DFT results

| Crystal | Symmetry | Case | Method | Result |
|---|---|---|---|---|
| ordered Ge2.5Si0.5N4 | Pm | uniaxial strain ∥ [010]: +2.25% | PBE | longest Si bond length in the first coordination shell 1.815 Å; average transverse strain -0.434 % |
| Pb3Si5 | Pmm2 | -1% biaxial strain in the (001) plane | r²SCAN | longest Si bond length in the first coordination shell 2.662 Å; εzz (z normal to the (001) plane) 1.152 % |
| B27 TiSi | - | uniaxial strain ∥ [010]: -1.6% | r²SCAN | longest Si bond length in the first coordination shell 2.774 Å; average transverse strain 0.475 % |
| protoenstatite (MgSiO3) | - | - | LDA | longest Si bond length in the first coordination shell 1.668 Å |